RPBE ΔSCF on r2SCAN+rVV10 geometries run on clean RuAl(110) surface, surface Ru atom (bonded to 6 Al and 4 Ru, and to Ti and I of the adsorbate; 0.2 Å above the adsorbate-free surface's top heavy atom) beside intact adsorbed TiI4, areal coverage of 1.00 per square nanometer (remark: its lab check passed, but had no case like this; partly dissociated, with a bond stretched by over 18%; at best metastable, as a reacted form is lower) finished: Ru 3d5/2 CLS relative to the substrate component = 0.33 eV
PBEsol ΔSCF on r2SCAN+rVV10 geometries run on bare Mo(110) surface, Ru atom (in C8H10O2Ru; bonded to 6 C, and to 3 Mo of the surface) of the adsorbed product of the step Ru(dmbd)(CO)3 → Ru(dmbd)(CO)2* + CO* (dmbd = 2,3-dimethylbutadiene), areal coverage of 0.89 per square nanometer (remark: not checked against measurements; the product may have lower forms; less sure for a transition metal in a compound) finished: core-level Ru 3d5/2 binding-energy shift (relative to Ru bonded to 7 C in gaseous Ru(dmbd)(CO)3, after adding the adsorbate-free surface's work function) = -2.29 eV